{"compound": "hydroxylated m-HfO2(-111) with terminal and bridging OH coverages of 2.3 and 2.3 nm⁻²", "system": "surface Hf atom (bonded to 6 O, and to O of the adsorbate; 1.6 Å below the adsorbate-free surface's top heavy atom) beside the adsorbed product of the step (O)2HfCl2* + H2O → (O)2HfCl(OH)* + HCl (earlier: HfCl4 binds at O-H and loses Cl as HCl, then the grafted group loses Cl as HCl to another O-H), coverage = 0.76/nm2", "method": "r2SCAN ΔSCF on r2SCAN+rVV10 geometries", "remark": "its lab check passed, but had no case like this; its calibration, in a metal, may not carry over; the product may have lower forms; less sure for a transition metal in a compound", "Hf 4f7/2 core-level binding energy (CLBE, from the surface's pre-adsorption vacuum level, aligned to one measured peak) [eV]": 21.64}